Computed values

compound & symmetry & system & functional & remark & result \\
\hline
CuIn4MnSe8 & R3m & neutral In self-interstitial (In_i), cell size N_atoms = 28 & DFT-LDA & - & density of states within about 0.4 eV of the Fermi energy 0.234 states/eV per atom; near-EF spin polarization 12.91 %; total spin moment per cell 8.562 μB; largest on-site spin moment 4.052 μB \\
Ba2NbMoO6 & Fm-3m & substitutional Cr impurity at the Mo site (Cr_Mo), substituted fraction x = 1/4 & HSE06 hybrid DFT & - & density of states within about 0.4 eV of the Fermi energy 0.007 states/eV per atom; total spin moment per cell 12 μB; largest on-site spin moment 2.641 μB \\
CoGaGe & Pnma & substitutional Ir impurity at the Co site (Ir_Co), substituted fraction x = 1/8 & HISS & - & density of states within about 0.4 eV of the Fermi energy 0.341 states/eV per atom \\
SrAg2RhF8 & P2/m & neutral vacant Ag site (Va_Ag), cell size N_atoms = 36 & DFT (PBEsol) & doubtful: the cell isn't fully relaxed & density of states within about 0.4 eV of the Fermi energy 0.557 states/eV per atom; near-EF spin polarization -27.15 %; total spin moment per cell 3.566 μB; largest on-site spin moment 0.430 μB \\
Ge5Si2C & Pm & substitutional Al impurity at the Ge site (Al_Ge) (site 4 of 5), Al doping level: 5% & DFT-LDA & - & density of states within about 0.4 eV of the Fermi energy 0.149 states/eV per atom \\
BaPtSn3 & I4mm & neutral Pt-on-Sn antisite (9-fold site), 25-atom cell & r2SCAN meta-GGA & - & density of states within about 0.4 eV of the Fermi energy 0.365 states/eV per atom \\
Ti3ZnN & Pm-3m & - & DFT (PBEsol) & - & density of states within about 0.4 eV of the Fermi energy 0.696 states/eV per atom \\
Cr3C2 & Cmcm & - & OFR2 & - & density of states within about 0.4 eV of the Fermi energy 0.784 states/eV per atom \\
LaNiO3 & Imma & neutral vacant O site (Va_O) (5-fold site), cell size N_atoms = 40 & r2SCAN+rVV10 & doubtful: the run may have ended in a false, metastable or unconverged electronic or spin state & density of states within about 0.4 eV of the Fermi energy 0.133 states/eV per atom; near-EF spin polarization 35.74 %; total spin moment per cell 9.785 μB; largest on-site spin moment 1.328 μB \\
Sr5Tl3 & Fmmm & neutral Tl vacancy (10-fold site), 32-atom cell & HSE06 hybrid DFT & - & density of states within about 0.4 eV of the Fermi energy 0.887 states/eV per atom \\
Sc5Ru4Ga & P4/mmm & neutral vacant Sc site (Va_Sc) (site 2 of 3), cell size N_atoms = 40 & r2SCAN+rVV10 & - & density of states within about 0.4 eV of the Fermi energy 0.697 states/eV per atom \\
WPt3 & P63/mmc & Ta substituting for W, 1 in 6 & r2SCAN+SOC & - & density of states within about 0.4 eV of the Fermi energy 0.529 states/eV per atom \\